Calculated properties

Compound	Symmetry	Case	Theory	Remark	Result
α-cristobalite SiO2(101) with 4.9 single silanols per nm²	-	reaction O-SiH2Me* + O3 → O-SiHMe(OOOH)* (oxidant's insertion; following O-H* + SiH3Me → O-SiH2Me* + H2; the grafted Si is bonded to one O of the surface), 1.63 nm² cell	transition-state theory on ωB97M-V//r2SCAN+rVV10	not checked against measurements; one determinant describes ozone poorly	log10 of the rate of crossing the barrier in s⁻¹ (from the gas at 1 Torr, per free site, 100 °C) -2.6; log10 of the rate of crossing the barrier in s⁻¹ (from the gas at 1 Torr, per free site, 200 °C) -1.8; log10 of the rate of crossing the barrier in s⁻¹ (from the gas at 1 Torr, per free site, 300 °C) -1.2; log10 of the rate of crossing the barrier in s⁻¹ (from the gas at 1 Torr, per free site, 400 °C) -0.8; log10 of the rate constant of crossing the barrier in s⁻¹ (from the adsorbed state, 100 °C) 3.9; log10 of the rate constant of crossing the barrier in s⁻¹ (from the adsorbed state, 200 °C) 5.4
gas-phase protolysis Nb((CH3)3CN)(N(CH3)2)3 + CH3OH → Nb((CH3)3CN)(N(CH3)2)2(CH3O) + HN(CH3)2	-	-	ωB97X-D3(BJ)	-	Nb-O distance (new bond in the first product) 1.92 Å; Nb-O Mayer bond order (new bond in the first product) 0.83; Hirshfeld charge on the Nb in the first product 0.81 e; H-N distance (new bond in the second product) 1.01 Å; H-N Mayer bond order (new bond in the second product) 0.98
gas-phase dissociative ionization e⁻ + SnMe3(OMe) → SnMe3 + OCH3⁺ (rearranged) + 2 e⁻	-	-	CCSD(T)//ωB97X-D3(BJ)	not checked against measurements	thermochemical threshold energy at 0 K 10.77 eV
amorphous form of In₂O₃	-	In atom (with a share of the trapped electrons; neighbours O at 2.07, 2.12, 2.17 and 2.50 Å; nearest metal In at 2.89 Å; 1.9 Å from the defect) at an O vacancy with one H 3.3 Å away (charge -1; as H on metal; the missing O was bonded to 3 In; the metals nearest to the vacant site are In at 1.4 Å, In at 1.9 Å, In at 2.3 Å, In at 3.1 Å and In at 3.8 Å)	HSE06 on r2SCAN geometries	such values missed their lab check, which had only other elements; a learned potential made the glass; metals trap two of the electrons, and in HSE06 such forms are almost never as stable as charge +1; the sign means little, as η is near 1	quadrupole coupling C_Q of ¹¹⁵In -168 MHz; field-gradient asymmetry η 0.94
clean (110) surface of molybdenum	-	band of the rock of CH3 bonded to Ga (the higher in wavenumber of 2 such; one mode per cell) at the reacting site after the step GaMe3 → GaMe2* + Me*, 1.1 nm² per periodic cell	PBEsol	not checked against measurements; the product may have lower forms	infrared intensity (per cell, field normal to the surface) 12 km/mol
the reaction Zr(CH3O)(CH3)* → Zr(CH3O)* + CH3* on Al-terminated D023-ZrAl3(110)	-	-	rev-vdW-DF2	this method puts whole depositions too far uphill	reaction energy (each species adsorbed separately) 0.29 eV
cubic diamond (carbon)	-	Mg–S defect pair (Mg_C–S_C), charge -1, spin 1/2, about Cs symmetry, nucleus: Mg with 9 C at 1.80 to 2.34 Å and 1 S at 2.12 Å, part of the defect, 2.12 Å from the atom with the most spin	PBEsol on HSE06 geometries	this charge is never the stable one; probably depends on the cell's size	quadrupole coupling eQVzz/h of ²⁵Mg 31.5 MHz; net spin on the atom (in its Voronoi cell) 0.003 electrons
W deposition on an W(110) substrate by thermal ALD with sequential exposures to WCl₆ and then H₂	-	doses: 10 Pa for 2 s then 100 Pa for 10 s, with 5 s purges	a mean-field microkinetic model on rev-vdW-DF2 (worse than guessing on published processes)	this model missed its lab check; depends on steps whose barriers are unknown; no growth of W, with solid WCl4 favoured; that may be false, as this functional puts deposition too far uphill	net W growth per cycle (100 °C) 0.00 atoms/nm²
Ni_W–H_ad complex in free-standing monolayer 2H-WS₂	-	-	dielectric-dependent range-separated hybrid r2SCAN	-	most stable charge with Fermi level in mid gap 0.00 e; highest stable charge 1 e; lowest stable charge -1 e
α-alumina	-	C–Ca defect pair (C_Al–Ca_Al), charge -1, spin 1/2, about C1 symmetry, nucleus: C with 3 O at 1.34 to 1.43 Å, part of the defect and with the most spin	DD-PBE0 on HSE06 geometries	-	isotropic ¹³C hyperfine coupling a 704 MHz; axial ¹³C hyperfine coupling b (A∥ = a + 2b) 76.2 MHz; net spin on the atom (in its Voronoi cell) 0.707 electrons
β phase of the c(4×4) reconstruction of clean AlAs(001)	-	reaction PH2C(CH3)3(g) → PHC(CH3)3* + H* (dissociative adsorption) at the two atoms of one dimer (bare As and bare As), centrally placed dimer of its block, 1.28 nm² slab cell	transition-state theory on r2SCAN+rVV10	this method missed its lab check on barriers	log10 of the rate constant of crossing the barrier in s⁻¹ (from the adsorbed state, 400 °C) -0.4; log10 of the rate constant of crossing the barrier in s⁻¹ (from the adsorbed state, 550 °C) 2.1; log10 of the rate constant of crossing the barrier in s⁻¹ (from the adsorbed state, 700 °C) 3.8
reaction Ru(hfac)2(CO)2* → Ru(hfac)(CO)2* + hfac* on Ru(0001) precovered with 5.0 H per nm²	-	1.59 nm² cell, hfac: hexafluoroacetylacetonate	r2SCAN+rVV10//rev-vdW-DF2	the same calculation in rev-vdW-DF2 missed its lab check on clean surfaces' barriers; the search may have missed a lower arrangement of the layer; any barrier to entering the layer is left out; DFT didn't follow the whole path	energy of the transition state relative to the gas-phase reactant -3.30 eV
ZrSiO4	I41/amd	interstitial Au, in the lowest form on its migration path	PBEsol	a rival form or path lies close; not checked against measurements	lowest principal value of the elastic dipole (positive if it expands the crystal) (charge -1, Fermi level at the valence band top) 13.6 eV; middle principal value of the elastic dipole (positive if it expands the crystal) (charge -1, Fermi level at the valence band top) 19.9 eV; highest principal value of the elastic dipole (positive if it expands the crystal) (charge -1, Fermi level at the valence band top) 23.1 eV
SnSSe/HfSe₂ heterobilayer (top/bottom) in AbC/BaC stacking, upper layer S-Sn-Se bottom to top	-	bottom-up stacking notation, uppercase anions, strained into a commensurate 1×1 cell	r2SCAN+rVV10	not checked against measurements	energy relative to AbC AcB stacking 7.93 meV per unit cell; interlayer spacing between the facing atomic planes 3.132 Å; electrostatic potential step (vacuum above minus below) 203.8 mV; interlayer shear mode of rigid layers 13.1 cm-1; interlayer breathing mode of rigid layers 27.6 cm-1; electron transfer from the lower layer to the upper 3.30 ×10¹² cm⁻²
silicon carbide	P6₃mc, #186	O_C at the Si-core 90° Shockley partial in the basal plane, 4H polytype, Burgers vector 1/3⟨1-100⟩, line along ⟨11-20⟩, glide plane (0001), core structure: glide set, with the single-period reconstruction, one defect per 12.3 Å of line	HSE06 on r2SCAN geometries	the same calculation in r2SCAN missed its lab check in Si; the clean core has a lower form, which was corrected for	binding energy to the dislocation (positive if they attract, Fermi level at mid-gap, charge +1 at the core and +2 in the bulk) 1.01 eV; binding energy to the dislocation (positive if they attract, charge +2) 0.68 eV; binding energy to the dislocation (positive if they attract, charge +1) 1.56 eV; binding energy to the dislocation (positive if they attract, charge 0) 2.20 eV
purple plague	Fm-3m, #225	vacancy-mediated migration of Co, substituting for Al, as a complex with a vacant Al site	PBEsol on r2SCAN geometries	-	magnetic moment of Co (at the transition state) 0 μB